YScZn2 (P4/mmm) by LDA → volume 19 Å³ per atom
In3AlAs3Sb (Pm) by PBEsol → volume 28 Å³ per atom
ordered Zr2Ge0.5Si0.5 (I422), -3% biaxial strain in the (100) plane by r2SCAN → density of states within about 0.2 eV of the Fermi level 0.421 states/eV per atom, energy relative to the unstrained cell 31.89 meV/atom, mean in-plane stress, positive in tension -9.045 GPa
TiPtSi (F-43m), -0.5% biaxial strain in the (001) plane by PBEsol (remark: without LO-TO splitting) → highest zone-center phonon 300 cm⁻¹